Computed values

According to rVV10, GaSbSe (space group Pm, No. 6) has a highest Γ-point phonon frequency of the simulation cell of 247.5 cm⁻¹. According to r2SCAN+D3(BJ), Al3GaN2Sb2 (space group P3m1, No. 156) (remark: doubtful: it includes the strain energy of another functional's geometry) has a formation enthalpy of -0.31 eV atom⁻¹. According to PBEsol on HSE06 bands+SOC, ScMgNO (space group P4/mmm, No. 123) has a direction-averaged hole drift mobility at 300 K of 309.5 cm²/(V s) and an in-plane (ab) hole mobility at 300 K of 444.9 cm²/(V s). According to BEEF-vdW, TaBTe (space group R-3m, No. 166) has a formation enthalpy of -0.46 eV atom⁻¹. According to PET-OMat-S (machine-learned potential), SnCdAg2S4 (space group Pm, No. 6) (uniaxial strain ∥ [100]: +3%) (remark: without LO-TO splitting) has a highest Γ-point phonon frequency of 321 cm⁻¹. According to DFT-PBEsol, InCuZr (space group P6_3mc, No. 186) (lattice parameters set to ZrAuIn values) has a DOS near E_F (about ±0.2 eV) of 0.437 states/eV per atom. At the MACE-MPA-0 (machine-learned potential) level, FeAuI4 (space group I-4, No. 82) (remark: not the ground state) shows a V/N of 43.7 Å^3/atom. At the PET-OMAD-S (machine-learned potential) level, PtRh7 (space group Fm-3m, No. 225) shows a shear modulus (VRH average) of 170.1 GPa, an isotropic Young's modulus in the Voigt–Reuss–Hill (VRH) scheme of 425.0 GPa, a single-crystal elastic constant C11 of 465.9 GPa, a single-crystal elastic constant C12 of 191.1 GPa, a single-crystal elastic constant C44 of 196.2 GPa and a VRH Poisson's ratio of 0.249. At the r2SCAN+D3(BJ) level, SiTe2 (silicon ditelluride) (space group Ibam, No. 72) (-1.5% (001) biaxial strain) shows a theoretical minimum direct band gap of 0.457 eV. At the DFT-r2SCAN level, Al2GaAs3 (space group P6_3mc, No. 186) shows a theoretical bandgap energy of 1.53 eV. At the DD-RSH-CAM level, MgCaSrAsP (space group Cmc2_1, No. 36) shows a theoretical bandgap energy of 1.76 eV. According to DFT-PBEsol, BeCN2 (space group I-4m2, No. 119) (uniaxial strain ∥ [001]: -1%) has an energy relative to the unstrained structure of 1.189 meV atom⁻¹ and an axial stress under uniaxial loading (tensile positive) of -3.912 GPa. At the PET-OMAD-S (machine-learned potential) level, AgV3 (space group Cmmm, No. 65) shows a shear modulus (VRH average) of 30.17 GPa, an isotropic Young's modulus in the Voigt–Reuss–Hill (VRH) scheme of 85.15 GPa, a VRH Poisson's ratio of 0.411, a longitudinal sound speed in the polycrystalline material of 5.072 km/s, a polycrystalline transverse sound velocity of 1.968 km/s and a θ_D from the mean sound velocity of 276.3 K. According to DFT-r2SCAN, Sn2MoZrS8 (space group C2/m, No. 12) (remark: without LO-TO splitting) has a highest Γ-point phonon frequency of 339 cm⁻¹. According to DFT-r2SCAN, RhCu (space group Pm-3m) has a V/N of 12.8 Å^3/atom. At the DFT-PBEsol level, WRu3 (space group Pmm2) shows a formation enthalpy of -0.03 eV atom⁻¹. According to PET-OMat-S (machine-learned potential), Al6GaN3As4 (space group C2/m, No. 12) has a formation enthalpy of -0.42 eV atom⁻¹. At the vdW-DF-C09 level, MnPt5 (space group Cmmm) (remark: doubtful: it includes the strain energy of another functional's geometry) shows a formation enthalpy of -0.20 eV atom⁻¹. According to DFT-PBEsol, Al3Ga4N5AsP (space group Cm, No. 8) has a V/N of 13.3 Å^3/atom. At the SOGGA11 level, CuAuRb2Se2 (space group C2/m, No. 12) shows a formation enthalpy of -0.65 eV atom⁻¹. At the PET-MAD-S 1.6 (machine-learned potential) level, Ir3RbCs2S6 (space group Cm, No. 8) shows a polycrystalline transverse sound velocity of 2.361 km/s and a θ_D from the mean sound velocity of 278.5 K. At the PET-MAD-S 1.6 (machine-learned potential) level, WVP2 (space group Imm2, No. 44) shows a V/N of 13.9 Å^3/atom. According to r2SCAN+rVV10, Pd3Al (space group R-3m, No. 166) has a DOS near E_F (about ±0.4 eV) of 0.702 states/eV per atom. At the DFT-HSE06 level, BeCd2ZnTe4 (space group R3m) (+3% biaxial strain in the (0001) plane) shows a theoretical minimum direct band gap of 1.855 eV, an energy relative to the unstrained structure of 13.16 meV atom⁻¹ and an average in-plane stress (σ_xx + σ_yy)/2 (tensile > 0) of 2.229 GPa.